compound & symmetry & functional & Debye temperature from elastic wave velocities [K] \\
\hline
NiO3Ti & R3 & SevenNet-0 (machine-learned potential) & 520.1 \\